At the r2SCAN meta-GGA level, ThAl (space group Cmcm, orthorhombic) ([100] axis strained uniaxially by +3.6%) shows a density of states within about 0.2 eV of the Fermi energy of 0.930 states/eV per atom, a mean Fermi speed of 3.669 10⁵ m/s, an energy difference ΔE with respect to the unstrained lattice of 7.779 meV per atom and an axial stress under uniaxial loading (tensile positive) of 2.810 GPa. According to GGA-PBEsol, RuCrCN (space group P$\bar{6}$m2, hexagonal) has a density of states within about 0.2 eV of the Fermi energy of 0.619 states/eV per atom. At the r2SCAN meta-GGA level, TaW2Mo (space group F-43m) shows a formation energy of -0.1 eV/atom. At the GGA-PBE level, Ru$_2$Ge$_3$ (space group I4/mmm, tetragonal) shows a density of 9.359 g cm⁻³, an average distance from each atom to its closest neighbor of 2.619 Å, an a-axis lattice constant of 3.228 Å, a lattice constant c of 14.31 Å and a mean distance between the germanium site and the 14 closest atoms of 2.870 Å. Measurements on Ru2Ge3 (orthorhombic, Pbcn) find a density of 9.23 g/cm³. At the GGA-PBEsol level, BaCaTi$_2$O$_6$ (space group Imm2, orthorhombic) (under biaxial strain of -1% in the (100) plane) (remark: doubtful) shows a harmonic mean of the directional hole effective masses of 1.454 m₀. At the DFT-LDA level, MnCoPdNi (space group Pmm2, orthorhombic) (under biaxial strain of -2% in the (001) plane) shows a density of states within about 0.2 eV of the Fermi energy of 1.776 states/eV per atom, a mean Fermi speed of 1.549 10⁵ m/s, an electron spin polarization in an energy window around E$_F$ of 2.72 % and a largest single-site spin moment (m$_{max}$) of 2.227 Bohr magnetons. At the GGA-PBE level, GdInGa$_2$O$_6$ (space group Cm, monoclinic) (remark: doubtful) shows a harmonic mean of the directional hole effective masses of 2.506 m₀. At the GGA-PBE level, rutile WO$_2$ shows a density of 10.62 g cm⁻³, an average distance from each atom to its closest neighbor of 1.981 Å, an a-axis lattice constant of 4.994 Å, a lattice constant c of 2.705 Å and a mean distance between the tungsten site and the 6 closest atoms of 2.032 Å. As measured, WO2 (P21/c) has a density of 10.8 g/cm³.